When a Ga2AlN3(11-20) slab (space group P3m1) (film 4.7 angstroms in thickness) is calculated with PBEsol, the valence band maximum below the vacuum level is 5.5 eV.
When Au4Pb2P3Sb (space group Cm) is calculated with PBE, the V/N is 24 A^3/atom.